Simulation summary

Calculations on SrAg2Se2 (space group P-3m1, No. 164) with DD-r2SCANH yield a calculated smallest direct gap of 1.794 eV. With TASK, we obtain for CsC2N2Br (space group R-3m, No. 166) (remark: doubtful) a hole mass (harmonic mean over directions) of 3.933 m_e. Calculations on RuCoNiAl3 (space group P4mm, No. 99) (+1% biaxial strain parallel to (001)) with DFT (r2SCAN) (remark: doubtful) yield a Drude plasma energy (along c) of 3.475 eV. Calculations on YCoZnAl2 (space group I4mm, No. 107) with SCAN yield a density of states within about 0.2 eV of the Fermi level of 0.737 states/eV per atom. Calculations on HfSn3O8 (space group P2, No. 3) with DFT-PBEsol yield a static dielectric constant of 15. Calculations on ordered Zr0.5Ti0.5N (space group Pmmn, No. 59) with DFT-PBEsol yield a density of states within about 0.2 eV of the Fermi level of 0.374 states/eV per atom. With hybrid DFT (HSE06), we obtain for HfPt2Ga (space group P6_3/mmc, No. 194) (remark: without LO-TO splitting) a highest zone-center phonon of 226 cm⁻¹. Calculations on ordered Mg0.2Cd0.4Zn0.4O (space group R3m, No. 160) with hybrid DFT (HSE06) yield a calculated smallest direct gap of 1.778 eV. Calculations on Ag2ZnPbTe4 (space group I-42m) (at 2 GPa) with DFT (r2SCAN) (remark: without LO-TO splitting) yield a highest zone-center phonon of 193 cm⁻¹. Calculations on TiNbGaAl (space group Pmmm, No. 47) (-2% biaxial strain parallel to (100)) with DFT-PBEsol yield a density of states within about 0.2 eV of the Fermi level of 0.563 states/eV per atom, a mean Fermi velocity of 4.792 10⁵ m/s, an energy relative to the unstrained cell of 4.147 meV/atom and a mean in-plane stress, positive in tension of -2.379 GPa. With DFT (r2SCAN), we obtain for LaCu2P2 (space group I4/mmm, No. 139) a lowest optical phonon at the zone centre (negative if imaginary) of 103.4 cm⁻¹, a resistivity from phonons at 300 K (in the basal plane) of 38.03 μΩ cm, a resistivity from phonons at 300 K (along c) of 22.50 μΩ cm, an electron-phonon coupling constant λ of 0.466 and an electrons' mean free path at 300 K of 5.880 nm. Calculations on ordered In0.5Al0.5 (space group Pmmn, No. 59) with PET-MAD-S 1.6 (machine-learned potential) yield a volume of 22 Å³ per atom. With DFT (r2SCAN), we obtain for Li3H3I2ClBr3 (space group Cm, No. 8) (-0.5% biaxial strain parallel to (001)) a calculated smallest direct gap of 4.493 eV. Calculations on YNiAs (space group P6_3/mmc, No. 194) with hybrid DFT (HSE06) yield an elastic Debye temperature of 366.3 K. Calculations on V3Ge2Sn (space group Imm2) with DFT (r2SCAN) (remark: doubtful) yield a magnetic moment of 0.6 μB per atom. With DFT (r2SCAN), we obtain for GePbN2O (space group Cm, No. 8) a volume of 17 Å³ per atom.